Simulation summary

With r2SCAN on r2SCAN+rVV10 geometries, we obtain for a surface Cu atom (bonded to 11 Cu, and to Zn of the adsorbate; 1.1 Å below the adsorbate-free surface's top heavy atom) beside the adsorbed product of the step ZnEt2 → ZnEt* + Et* on adsorbate-free Cu(110) (surface concentration Γ = 0.93 nm⁻²) (remark: the product may have lower forms) a Bader charge of Cu (ground state) of -0.01 e and a Bader charge of Cu (with the core hole, counting its charge) of 0.52 e.
With r2SCAN on r2SCAN+rVV10 geometries, we obtain for a Cu atom (in C5H7CuO2; bonded to 2 O, and to O of the surface) of the adsorbed product of the step O-H* + Cu(acac)2 → O-Cu(acac)* + Hacac on α-cristobalite SiO₂(101) with 4.9 Q³ silanols/nm² (surface concentration Γ = 0.61 nm⁻²) (remark: the product may have lower forms; less sure, as electrons probably drifted into a level that the hole pulls down) a Bader charge of Cu (with the core hole, counting its charge) of 1.43 e, a local spin moment of Cu (with the core hole) of 0.03 μB and an adsorbate's gain of Bader electrons with the core hole (which overstates the charge transfer) of 0.38.
With r2SCAN meta-GGA, we obtain for N on O's site next to interstitial Cu in monoclinic HfO2 (P21/c) (charge +2, on the O site with 3 Hf at 2.04 to 2.14 Å, atom: Cu with 1 N at 1.84 Å, 3 O at 1.84 to 1.89 Å and 2 Hf at 2.56 Å, part of the defect) a Bader charge of Cu (ground state) of 1.02 e.